Task: estimate the GGA-PBEsol result for Mg2ScTa (space group Pmm2) (+2% biaxial strain in the (001) plane).
Answer: length of lattice vector a 2.959 angstrom, b 5.380 angstrom, c-axis lattice parameter 5.167 angstrom, density 5.541 g/cm^3, average distance from each atom to its closest neighbor 2.932 angstrom and minimum distance from Ta to its nearest neighbors 2.959 angstrom

Measurements on Si (Fd-3m) find a shear modulus of 65.97 GPa (298 K), a Poisson's ratio of 0.279, a Vickers hardness of 11.7 GPa (175 g load) and a longitudinal speed of sound of 8.95 km/s (298 K, isotropic average from elastic moduli). Measurements on Si (diamond, Fd-3m) find a Young's modulus of 169 GPa (298 K, in the (111) plane).
Task: estimate the EDIP (force field) result for hexagonal diamond Si (space group P63/mmc).
Answer: VRH shear modulus G 64.44 GPa, Young's modulus E in the Hill approximation 159.3 GPa, total energy with respect to the diamond structure 0.000 meV/atom, Poisson's ratio (Hill) 0.236, Vickers hardness (empirical model) 9.730 GPa and polycrystalline longitudinal sound velocity 8.946 km s⁻¹

Q: What does PBEsol+D3 give for TlGaS2 (space group P-6m2) (remark: doubtful: the gap is so narrow that the bands may be inverted)?
A: The hole effective mass (harmonic mean over directions) is 0.197 mₑ.

Task: estimate the DFT-LDA result for Cs2CdSe2O6 (space group R-3m) (same cell size and shape as Rb2CdSe2O6).
Answer: average distance from each atom to its closest neighbor 1.970 angstrom and average Cs-site bond length (9 nearest neighbors) 3.011 angstrom

Task: estimate the r2SCAN meta-GGA result for Ga3Al3P5As (space group Pmm2) (remark: doubtful: it includes the strain energy of another functional's geometry).
Answer: enthalpy of formation -0.61 eV/atom

Q: What does GGA-PBE give for Sc2Si3N4O3 (space group P-421m)?
A: The frequency of the lowest Γ-point optical mode (negative values denote imaginary frequencies) is -110.7 cm-1.

Task: estimate the SevenNet-l3i5 (machine-learned potential) result for HgZnSe2 (space group P3m1) (remark: without LO-TO splitting).
Answer: highest phonon wavenumber at q = 0 (without LO–TO splitting) 186 cm-1

Task: estimate the r2SCAN meta-GGA result for Zn2Ge (space group Fm-3m).
Answer: atomic volume 17.7 Å^3/atom